crystal	symmetry	case	method	remark	formation energy relative to that of interstitial N next to a vacancy of Ti, vacancy on the 4d Ti site [eV]
pentatitanium trisilicide	P63/mcm	N at a vacancy of Si near Si on Ti's site, in place of one Ti atom on the 4d site	RPBE	not checked against measurements; probably only metastable against splitting into two defects	-0.36